Computed values

tetragonal TaNb2W3 (space group P4/mmm, no. 123)
functional: DFT (r2SCAN)
absorptive part of the interband relative permittivity at 3 eV: 19
absorptive part of the interband relative permittivity at 5 eV: 24

Cu5Ga4 (space group P-1)
functional: DFT (r2SCAN)
absorptive part of the interband relative permittivity at 0.5 eV: 113
absorptive part of the interband relative permittivity at 0.75 eV: 68
absorptive part of the interband relative permittivity at 1 eV: 43
absorptive part of the interband relative permittivity at 1.25 eV: 27
absorptive part of the interband relative permittivity at 1.5 eV: 19
absorptive part of the interband relative permittivity at 2 eV: 15

tetragonal La2ScPt4Sn3 (space group P-4m2, no. 115)
functional: DFT (r2SCAN)
absorptive part of the interband relative permittivity at 0.5 eV: 73
absorptive part of the interband relative permittivity at 0.75 eV: 47
absorptive part of the interband relative permittivity at 1 eV: 23
absorptive part of the interband relative permittivity at 1.25 eV: 20
absorptive part of the interband relative permittivity at 1.5 eV: 16
absorptive part of the interband relative permittivity at 2 eV: 13

Ca2SbAs2 (space group P4/mbm)
functional: r2SCAN+rVV10
absorptive part of the interband relative permittivity at 0.5 eV: 30
absorptive part of the interband relative permittivity at 0.75 eV: 34
absorptive part of the interband relative permittivity at 1 eV: 34
absorptive part of the interband relative permittivity at 1.25 eV: 44
absorptive part of the interband relative permittivity at 1.5 eV: 24
absorptive part of the interband relative permittivity at 2 eV: 17

rhombohedral Li3Pt2Ge2 (space group R-3m, no. 166)
functional: DFT (r2SCAN)
absorptive part of the interband relative permittivity at 0.5 eV: 23
absorptive part of the interband relative permittivity at 0.75 eV: 15
absorptive part of the interband relative permittivity at 1 eV: 15
absorptive part of the interband relative permittivity at 1.25 eV: 15
absorptive part of the interband relative permittivity at 1.5 eV: 11
absorptive part of the interband relative permittivity at 2 eV: 12

MgTa2Rh3 (space group P4/mmm)
functional: DFT (r2SCAN)
absorptive part of the interband relative permittivity at 0.5 eV: 113
absorptive part of the interband relative permittivity at 0.75 eV: 48
absorptive part of the interband relative permittivity at 1 eV: 33
absorptive part of the interband relative permittivity at 1.25 eV: 23
absorptive part of the interband relative permittivity at 1.5 eV: 24
absorptive part of the interband relative permittivity at 2 eV: 22

orthorhombic Zr2TiAg2 (space group Cmmm, no. 65)
functional: DFT (r2SCAN)
absorptive part of the interband relative permittivity at 3 eV: 12
absorptive part of the interband relative permittivity at 5 eV: 7.1

hexagonal HoPdZn (space group P-62m, no. 189)
functional: DFT (r2SCAN)
absorptive part of the interband relative permittivity at 3 eV: 10
absorptive part of the interband relative permittivity at 5 eV: 5.8

tetragonal W3Al4 (space group I4/mmm, no. 139)
functional: DFT (r2SCAN)
absorptive part of the interband relative permittivity at 0.5 eV: 44
absorptive part of the interband relative permittivity at 0.75 eV: 29
absorptive part of the interband relative permittivity at 1 eV: 24
absorptive part of the interband relative permittivity at 1.25 eV: 20
absorptive part of the interband relative permittivity at 1.5 eV: 12
absorptive part of the interband relative permittivity at 2 eV: 13

cubic HfIr7 (space group Fm-3m, no. 225)
functional: DFT (r2SCAN)
absorptive part of the interband relative permittivity at 0.5 eV: 94
absorptive part of the interband relative permittivity at 0.75 eV: 83
absorptive part of the interband relative permittivity at 1 eV: 42
absorptive part of the interband relative permittivity at 1.25 eV: 40
absorptive part of the interband relative permittivity at 1.5 eV: 38
absorptive part of the interband relative permittivity at 2 eV: 30

CeMg2Rh3 (space group P-3m1)
functional: DFT (r2SCAN)
absorptive part of the interband relative permittivity at 3 eV: 17
absorptive part of the interband relative permittivity at 5 eV: 6.2

Ca4AgAuN2 (space group Amm2)
functional: DFT (r2SCAN)
absorptive part of the interband relative permittivity at 3 eV: 7.1
absorptive part of the interband relative permittivity at 5 eV: 4.0

tetragonal KPt4B4 (space group I4/m, no. 87)
functional: DFT (r2SCAN)
absorptive part of the interband relative permittivity at 0.5 eV: 42
absorptive part of the interband relative permittivity at 0.75 eV: 37
absorptive part of the interband relative permittivity at 1 eV: 27
absorptive part of the interband relative permittivity at 1.25 eV: 22
absorptive part of the interband relative permittivity at 1.5 eV: 22
absorptive part of the interband relative permittivity at 2 eV: 13

orthorhombic CeRuAl (space group Pnma, no. 62)
functional: DFT (r2SCAN)
absorptive part of the interband relative permittivity at 0.5 eV: 63
absorptive part of the interband relative permittivity at 0.75 eV: 50
absorptive part of the interband relative permittivity at 1 eV: 35
absorptive part of the interband relative permittivity at 1.25 eV: 30
absorptive part of the interband relative permittivity at 1.5 eV: 30
absorptive part of the interband relative permittivity at 2 eV: 32

orthorhombic YAg6Zn6 (space group Immm, no. 71)
functional: DFT (r2SCAN)
absorptive part of the interband relative permittivity at 0.5 eV: 134
absorptive part of the interband relative permittivity at 0.75 eV: 79
absorptive part of the interband relative permittivity at 1 eV: 60
absorptive part of the interband relative permittivity at 1.25 eV: 33
absorptive part of the interband relative permittivity at 1.5 eV: 20
absorptive part of the interband relative permittivity at 2 eV: 13

hexagonal SrMg3Zn3 (space group P6_3/m, no. 176)
functional: DFT (r2SCAN)
absorptive part of the interband relative permittivity at 0.5 eV: 113
absorptive part of the interband relative permittivity at 0.75 eV: 89
absorptive part of the interband relative permittivity at 1 eV: 52
absorptive part of the interband relative permittivity at 1.25 eV: 42
absorptive part of the interband relative permittivity at 1.5 eV: 31
absorptive part of the interband relative permittivity at 2 eV: 19